First-principles data

crystal & symmetry & system & method & result \\
\hline
Heusler TiNi$_{2}$Ga & #225 & - & DFT (LDA) & bulk elastic modulus 205 GPa \\
tetragonal HfSiC$_{2}$ & #115 & uniaxial strain ε = -3% along [100] & DFT-PBE & total energy per atom referenced to zero strain 10.63 meV/atom; σ$_{uniaxial}$ (tensile > 0) -8.435 GPa \\